{"formula": "Na4CuPt3O8", "sg": "C2/m", "xc": "r²SCAN", "electron effective mass along a direction 27° from [101] [m_0]": 22, "conduction-band effective mass along b [m_0]": 46}
{"formula": "C₈H₁₉AlCl₂N₂", "sg": "P2₁", "xc": "r²SCAN+rVV10", "conduction-band effective mass along b [m_0]": 0.85, "electron effective mass along a direction 2° from [101] [m_0]": 0.93, "electron effective mass along a direction 18° from [101̄] [m_0]": 1.7}
{"formula": "CrTiVS₄", "sg": "Cm", "xc": "r²SCAN", "electron effective mass at 3° from the c axis [m_0]": 1.3, "conduction-band effective mass along b [m_0]": 2.2, "effective electron mass at 3° to the a* axis [m_0]": 13}
{"formula": "Cs3Nb2AsSe11", "sg": "Cc", "xc": "r²SCAN+rVV10", "electron effective mass along a direction 7° from [101̄] [m_0]": 0.84, "electron effective mass along a direction 16° from [101] [m_0]": 4.6, "conduction-band effective mass along b [m_0]": 7.3}
{"formula": "AgCl₂F₂", "sg": "P4/mbm", "xc": "r²SCAN+rVV10", "conduction-band effective mass parallel to the ab plane [m_0]": 1.8, "effective electron mass in the c direction [m_0]": 26}
{"formula": "RbYbSb", "sg": "P4/nmm", "xc": "r²SCAN+rVV10", "conduction-band effective mass parallel to the ab plane [m_0]": 0.85, "effective electron mass in the c direction [m_0]": 0.45}
{"formula": "PbS₃O₁₀", "sg": "Pbcn", "xc": "r²SCAN", "effective electron mass in the c direction [m_0]": 0.81, "conduction-band effective mass along b [m_0]": 1.1, "electron effective mass m_e* along the a direction [m_0]": 2.4}
{"formula": "YAgZnF6", "sg": "P-31c", "xc": "r²SCAN", "conduction-band effective mass parallel to the ab plane [m_0]": 0.56, "effective electron mass in the c direction [m_0]": 0.58}
{"formula": "iron(II) aluminate (FeAl₂O₄)", "sg": "P1", "xc": "r²SCAN+U", "electron effective mass m_e* along the a direction [m_0]": 4.4, "effective electron mass at 14° to the b* axis [m_0]": 8.7, "m_e* at 13° from the ab-plane normal [m_0]": 9.8}
{"formula": "BiGaAl₂S₆", "sg": "C2/c", "xc": "r²SCAN+rVV10", "effective electron mass in the c direction [m_0]": 0.51, "conduction-band effective mass along b [m_0]": 0.60, "electron effective mass perpendicular to the bc plane [m_0]": 3.9}
{"formula": "FrSiH₃", "sg": "Pnma", "xc": "r²SCAN", "effective electron mass in the c direction [m_0]": 0.63, "conduction-band effective mass along b [m_0]": 0.64, "electron effective mass m_e* along the a direction [m_0]": 0.68}
{"formula": "CaGd₂S₂F₄", "sg": "I4/mmm", "xc": "r²SCAN", "conduction-band effective mass parallel to the ab plane [m_0]": 0.45, "effective electron mass in the c direction [m_0]": 2.7}
{"formula": "Na2PbMgO4", "sg": "P2/m", "xc": "r²SCAN", "effective mass m_n* for electrons 3° away from the a axis [m_0]": 0.29, "conduction-band effective mass along b [m_0]": 0.34, "m_e* at 3° from the ab-plane normal [m_0]": 0.45}
{"formula": "NaCrP₂S₆", "sg": "P2₁/c", "xc": "r²SCAN", "conduction-band effective mass along b [m_0]": 5.5, "electron effective mass m_e* along the a direction [m_0]": 22}
{"formula": "Mg₄MnSe₅", "sg": "C2/m", "xc": "r²SCAN", "conduction-band effective mass along b [m_0]": 0.30, "effective mass m_n* for electrons 7° away from the a axis [m_0]": 0.33, "m_e* at 7° from the ab-plane normal [m_0]": 0.36}
{"formula": "RbK₂OsO₄", "sg": "I4̄m2", "xc": "r²SCAN", "conduction-band effective mass parallel to the ab plane [m_0]": 10, "effective electron mass in the c direction [m_0]": 26}
{"formula": "LiCoSe2", "sg": "P-3m1", "xc": "r²SCAN", "conduction-band effective mass parallel to the ab plane [m_0]": 0.70, "effective electron mass in the c direction [m_0]": 0.98}
{"formula": "YAl₃N₄", "sg": "Cm", "xc": "r²SCAN", "m_e* at 2° from the ab-plane normal [m_0]": 0.27, "conduction-band effective mass along b [m_0]": 0.28, "effective mass m_n* for electrons 2° away from the a axis [m_0]": 0.35}
{"formula": "gamma-cobalt metavanadate", "sg": "P1̄", "xc": "r²SCAN+U", "electron effective mass at 6° from the c axis [m_0]": 2.1, "effective electron mass at 5° to the a* axis [m_0]": 4.0, "effective electron mass at 5° to the b* axis [m_0]": 26}
{"formula": "Sc₂AlF₉", "sg": "P3̄m1", "xc": "r²SCAN", "conduction-band effective mass parallel to the ab plane [m_0]": 3.9, "effective electron mass in the c direction [m_0]": 10}
{"formula": "SnMoF6", "sg": "P-1", "xc": "r²SCAN+U", "effective mass m_n* for electrons 12° away from the a axis [m_0]": 43}
{"formula": "C₁₇H₁₅BrO₃S", "sg": "P1̄", "xc": "r²SCAN+rVV10", "electron effective mass along a direction 2° from [101̄] [m_0]": 3.8, "m_e* at 8° from b [m_0]": 22, "electron effective mass along a direction 22° from [11̄1] [m_0]": 37}
{"formula": "Ba₃PuRe₂N₈", "sg": "P3̄m1", "xc": "r²SCAN", "conduction-band effective mass parallel to the ab plane [m_0]": 9.5, "effective electron mass in the c direction [m_0]": 6.2}
{"formula": "C₆H₁₄N₈NiO₂", "sg": "P2₁/c", "xc": "r²SCAN+rVV10", "effective electron mass at 33° to the a* axis [m_0]": 1.1, "conduction-band effective mass along b [m_0]": 3.5, "electron effective mass along a direction 14° from [101̄] [m_0]": 4.4}
{"formula": "C₁₀H₁₈N₂O₆Zn₂", "sg": "P2₁/c", "xc": "r²SCAN+rVV10", "electron effective mass at 15° from the c axis [m_0]": 0.67, "effective electron mass at 15° to the a* axis [m_0]": 1.3, "conduction-band effective mass along b [m_0]": 6.9}
{"formula": "RbAl₂F₇", "sg": "P2/m", "xc": "r²SCAN", "electron effective mass along a direction 2° from [101] [m_0]": 0.53, "conduction-band effective mass along b [m_0]": 0.56, "electron effective mass along a direction 11° from [101̄] [m_0]": 0.58}
{"formula": "RbCo2SbBr8", "sg": "R-3", "xc": "r²SCAN+U+rVV10", "conduction-band effective mass parallel to the ab plane [m_0]": 6.7}
{"formula": "HgZnCoF₆", "sg": "P3̄1c", "xc": "r²SCAN+U", "conduction-band effective mass parallel to the ab plane [m_0]": 0.48, "effective electron mass in the c direction [m_0]": 0.49}
{"formula": "C₇H₁₄ClNS₂Sn", "sg": "P1̄", "xc": "r²SCAN+rVV10", "electron effective mass along a direction 8° from [110] [m_0]": 3.0, "electron effective mass along a direction 18° from [11̄0] [m_0]": 8.4}
{"formula": "TlYGeCl6", "sg": "P312", "xc": "r²SCAN+rVV10", "conduction-band effective mass parallel to the ab plane [m_0]": 2.1, "effective electron mass in the c direction [m_0]": 1.2}
{"formula": "C₄O₂SCl₄", "sg": "C2/c", "xc": "r²SCAN+rVV10", "electron effective mass at 6° from the c axis [m_0]": 3.2, "conduction-band effective mass along b [m_0]": 7.5, "effective electron mass at 6° to the a* axis [m_0]": 9.3}
{"formula": "Ga(HF2)F2", "sg": "C2/c", "xc": "r²SCAN+rVV10", "effective mass m_n* for electrons 18° away from the a axis [m_0]": 0.49, "m_e* at 18° from the ab-plane normal [m_0]": 0.62, "conduction-band effective mass along b [m_0]": 0.68}